Computed values

crystal	case	method	smallest bonded Al–Al distance [Å]	d_max(Al–Al) [Å]	length of the Al-C bond to the adsorbed species [Å]
clean Al(111)	surface Al atom (bonded to 7 Al, and to C of the adsorbate; 0.4 Å above the adsorbate-free surface's top heavy atom) beside intact adsorbed hexafluoroacetylacetone (enol), coverage 0.91 × 10¹⁴ cm⁻²	r2SCAN+rVV10	2.79	2.98	2.16